Computed values

Q: What does HSE06-D3(BJ)//r2SCAN+rVV10 with a CCSD(T) cluster correction give for the etch step (*O)3Si(CH3) + HF(g) + NH3(g) → (*O)2SiF(CH3) + *OH + NH3(g) (HF breaking the Si-O back bond, with NH3 as the proton's relay) on amorphous SiO2 functionalized with Si-CH3 at 4.1 groups per nm² (Si site with initial Si-O bond lengths of 1.61, 1.64 and 1.66 Å and Si-C of 1.84 Å, cleavage of the 1.66 Å bond, 1.45 nm² surface cell) (remark: not checked against measurements; a better way to the gas may need less; may include the release of crowding strain; one patch of a glass that a learned potential made; one site of one small amorphous model)?
A: The desorption energy of the gas-phase product is 0.68 eV.